According to DFT (PBEsol), MoS$_8$Sn$_2$Zr (C2/m, no. 12) has a θ$_D$ from the mean sound velocity of 268.4 K.
According to r2SCAN meta-GGA, SrNiF6 (R-3m) (-4.5% biaxial strain in the (11-20) plane, other dimensions held) (remark: without LO-TO splitting) has a highest Γ-point phonon frequency of 685 cm-1.
According to GAM, ClF$_2$Li (P6$_3$/mmc, no. 194) (remark: without LO-TO splitting) has a highest Γ-point phonon frequency of 549 cm-1.
At the SevenNet-l3i5+D3(BJ) (machine-learned potential) level, Al$_3$Ba$_3$Ge$_2$O$_{14}$Sb (P321, no. 150) shows an arithmetic mean of the Voigt and Reuss shear moduli of 46.19 GPa, a VRH-averaged elastic modulus E of 119.8 GPa, a C$_{11}$ of 146.3 GPa, a C$_{12}$ of 66.36 GPa, a C$_{13}$ of 73.55 GPa and a C$_{33}$ of 166.8 GPa.